Simulation summary

Q: What does r²SCAN+rVV10 give for initially bare amorphous HfO2, after replacing 2.5 O per nm² by 2 F each (1.20 nm² cell) (remark: a rebuilt layer, which a real surface needn't reach; from a provisional projection; one patch of a glass that a learned potential made)?
A: The mean ICOHP for F-Hf pairs where the added F binds to 2 Hf is -3.73 eV and the ICOBI bond index of the F–Hf bonds, averaged over added F with Hf coordination number 2 is 0.39.

Q: What does scalar-relativistic r²SCAN give for an isolated pair of neutral Al and Te atoms (lowest electronic state found, the interaction energy over the bare nuclei's repulsion) (remark: not checked against measurements)?
A: The screening function at an interatomic distance of 1.8 Å is 0.000304, the screening function at an interatomic distance of 2 Å is -0.000366 and the screening function at an interatomic distance of 2.2 Å is -0.000698.